Simulation summary

B3LYP-D4/C-PCM with 12 explicit outer waters predicts that aqueous-phase [La(C6H5O2)(H2O)7]2+ (dodecahedral, singlet, ligand bound by 1 phenolic O, protonated at phenolic O; ligand, in any protonation state: catecholate) has a mean La–O(phenolic) bond length of 2.425 angstrom, an average La–OH₂ bond length of 2.675 angstrom, a number of solute–outer water hydrogen bonds with the solute as donor of 12 and a number of hydrogen bonds accepted from outer-sphere water molecules of 7.